Crystal	Case	Functional	Remark	Lower limit of the decadic logarithm of the H-covered Ru/HfO₂ uptake rate ratio at 150 °C	Lower limit of the decadic logarithm of the H-covered Ru/HfO₂ uptake rate ratio at 250 °C	Lower limit of the decadic logarithm of the H-covered Ru/HfO₂ uptake rate ratio at 350 °C	Upper bound of the common logarithm of the ratio of the uptake rate on H-covered Ru to that on HfO₂ at 150 °C	Upper bound of the common logarithm of the ratio of the uptake rate on H-covered Ru to that on HfO₂ at 250 °C	Upper bound of the common logarithm of the ratio of the uptake rate on H-covered Ru to that on HfO₂ at 350 °C
Ru(0001) bearing a full H adlayer in fcc hollows versus amorphous HfO₂ with 6.7 OH per nm²	initial uptake of tetrakis(dimethylamido)hafnium with no inhibitor, precursor partial pressure 10 Pa	transition-state theory on optB88-vdW//r2SCAN+rVV10 (no better than guessing on published processes)	r2SCAN+rVV10 missed its lab check on sticking probabilities; first steps on ideal surfaces, not a film's selectivity; one patch of a glass that a learned potential made; the limits are for a further step that takes 1 s or no time; this approach missed its lab check on selectivity; uptake on H-covered Ru is rough	-5.1	-6.5	-6.4	-0.2	-1.1	-1.9